* bare Mo(110), one impact of a neutral 50 eV Ar atom, incident along the normal, aimed at a point 0.1 Å from the highest Mo atom, on a line that passes 0.10 Å from Mo at the top and 1.47 Å from Mo 2.1 Å below the top, slab at 0 K, depths below the host's highest atom, negative above it: r2SCAN molecular dynamics (remark: one trajectory, not a mean) kinetic energy of the projectile at t = 28.3 fs 9.27 eV, kinetic energy of the projectile at t = 38.2 fs 11.29 eV, kinetic energy of the projectile at t = 46.9 fs 11.58 eV, kinetic energy of the projectile at t = 55.6 fs 11.63 eV, kinetic energy of the projectile at t = 64.3 fs 11.62 eV
* (100) surface of silicon, initially bare with p(2×2) buckled dimers, after addition of 10.2 chlorine atoms per square nanometer, one impact of a neutral 50 eV Ar atom, 0° incidence, aimed 0.1 Å from the midpoint of the widest opening between the uppermost atoms, line of flight 0.29 Å from a Cl atom lying 1.1 Å beneath the top and 0.60 Å from a Si atom lying 3.0 Å beneath the top, T_slab = 0 K, depths below the topmost host atom (negative above): r2SCAN molecular dynamics (remark: one trajectory, not a mean) kinetic energy of the projectile at t = 35.3 fs 3.29 eV, kinetic energy of the projectile at t = 52.4 fs 2.17 eV, kinetic energy of the projectile at t = 123.2 fs 0.35 eV, kinetic energy of the projectile at t = 206.6 fs 0.30 eV, kinetic energy of the projectile at t = 290.3 fs 0.29 eV, kinetic energy of the projectile at t = 374.3 fs 0.29 eV
* rearranged form of amorphous Si3N4 with NH2 and NH, one impact of a neutral 25 eV Ne atom, incident along the normal, aimed at a point 0.1 Å from the highest Si atom, on a line that passes 0.60 Å from H 0.7 Å above the top and 0.66 Å from N at the top, slab at 0 K, depths below the host's highest atom, negative above it: r2SCAN molecular dynamics (remark: one trajectory, not a mean; a learned potential made the glass) kinetic energy of the projectile at t = 27.4 fs 6.57 eV, kinetic energy of the projectile at t = 36.4 fs 3.53 eV, kinetic energy of the projectile at t = 48.4 fs 2.89 eV, kinetic energy of the projectile at t = 59.7 fs 3.39 eV, kinetic energy of the projectile at t = 70.5 fs 3.91 eV, kinetic energy of the projectile at t = 80.2 fs 4.07 eV
* α-quartz SiO2(0001) with 9.7 geminal silanols per nm², after 6.3 exchanges per nm² of OH for Cl, one impact of a neutral 50 eV Ar atom, incident along the normal, on a line that passes 1.52 Å from Cl 0.7 Å above the top and 1.33 Å from O 2.2 Å below the top, slab at 0 K, depths below the host's highest atom, negative above it: r2SCAN molecular dynamics (remark: the total energy wasn't well conserved; one trajectory, not a mean) kinetic energy of the projectile at t = 441.3 fs 0.05 eV
* bare monoclinic HfO2(-111), one impact of a neutral 25 eV Xe atom, incident along the normal, aimed at a point 0.1 Å from the highest Hf atom, on a line that passes 1.69 Å from O at the top and 0.10 Å from Hf 0.9 Å below the top, slab at 0 K, depths below the host's highest atom, negative above it: r2SCAN molecular dynamics (remark: the total energy wasn't well conserved; one trajectory, not a mean) kinetic energy of the projectile at t = 73.1 fs 1.39 eV, kinetic energy of the projectile at t = 107.8 fs 2.43 eV, kinetic energy of the projectile at t = 140.1 fs 2.57 eV, kinetic energy of the projectile at t = 171.7 fs 2.59 eV
* bare alpha-Al2O3(0001), one impact of a neutral 25 eV Ar atom, incident along the normal, aimed at a point 0.1 Å from the highest Al atom, on a line that passes 0.10 Å from Al at the top and 1.61 Å from O 0.1 Å below the top, slab at 0 K, depths below the host's highest atom, negative above it: r2SCAN molecular dynamics (remark: one trajectory, not a mean) kinetic energy of the projectile at t = 87.6 fs 1.74 eV, kinetic energy of the projectile at t = 108.6 fs 1.86 eV, kinetic energy of the projectile at t = 129.6 fs 1.86 eV, kinetic energy of the projectile at t = 150.6 fs 1.83 eV, kinetic energy of the projectile at t = 171.6 fs 1.79 eV
* Cu(111) without adsorbates, one impact of a neutral 25 eV Ne atom, incident at 90° to the surface plane, undeflected path 0.71 Å from one Cu and 1.90 Å from a second, both in the topmost layer, target temperature 0 K, depth increasing inward from the highest host atom: r2SCAN molecular dynamics (remark: the pseudopotentials make the closest collision's repulsion too low; one trajectory, not a mean) kinetic energy of the projectile at t = 28.4 fs 6.76 eV, kinetic energy of the projectile at t = 36.7 fs 7.14 eV, kinetic energy of the projectile at t = 44.2 fs 8.68 eV, kinetic energy of the projectile at t = 51.3 fs 9.18 eV, kinetic energy of the projectile at t = 65 fs 9.39 eV, kinetic energy of the projectile at t = 71.9 fs 9.40 eV
* W(100) without adsorbates, one impact of a neutral 25 eV He atom, normal incidence, impact line 1.45 Å from a top W atom and 1.35 Å from another W atom 1.5 Å below the top, slab at 0 K, at peak force on the projectile: r2SCAN molecular dynamics (remark: the total energy wasn't well conserved; one trajectory, not a mean) kinetic energy (KE) of the impinging particle 4.95 eV
* Pt(111) without adsorbates, one impact of a neutral 4 eV Xe atom, approach at 45° from perpendicular, extrapolated incoming path passing two first-layer Pt atoms at 0.89 and 1.11 Å, target temperature 0 K, depth increasing inward from the highest host atom: r2SCAN molecular dynamics (remark: one trajectory, not a mean) kinetic energy of the projectile at t = 1.3 fs 4.06 eV, kinetic energy of the projectile at t = 27.2 fs 4.10 eV, kinetic energy of the projectile at t = 53.6 fs 4.12 eV, kinetic energy of the projectile at t = 80.1 fs 4.03 eV, kinetic energy of the projectile at t = 107.2 fs 3.65 eV, kinetic energy of the projectile at t = 136.4 fs 2.43 eV